With HSE06, we obtain for a (1 1 0)-oriented surface of orthorhombic tridymite (silicon dioxide) in #20 (thickness t = 4.4 Å) an electron affinity χ of 2.40 eV. In experiments on SiO2 (amorphous), the electron affinity is 0.9 eV (300 K, approximate).

Calculations on a (1 0 0)-oriented surface of intermetallic CoCu2 in #12 (thickness t = 12.2 Å) with r2SCAN yield a total magnetic moment per atom of 0.59 Bohr magnetons per atom.

With PBE, we obtain for Zn4SSeTe2 in Amm2 a formation energy per atom of -0.57 eV per atom.

With RPBE, we obtain for the (10-10) surface of wurtzite GaAs in P63mc (10.6 Å film) a valence band maximum below the vacuum level of 4.74 eV. When GaAs (F-43m) is measured, the ionisation energy is 5.4 eV.

Calculations on the (11-20) surface of Ti2Pt2GeSi in R3m (8.3 Å film) with PW91 yield a valence band maximum below the vacuum level of 4.24 eV.

Calculations on zirconium tin sulfide (ZrSnS4) in #12 with LDA yield a cell volume per atom of 21.4 Å³ per atom.

With PBEsol, we obtain for a (11-20)-oriented surface of GaAlNP in #160 (thickness t = 3.5 Å) an electron affinity χ of 3.50 eV.

With PBEsol, we obtain for a (1 0 1)-oriented surface of tetragonal diiron boride in #140 (thickness t = 6.4 Å) an electron work function of 4.41 eV. Measurements on Fe2B (I4/mcm) find a work function of 3.3 eV.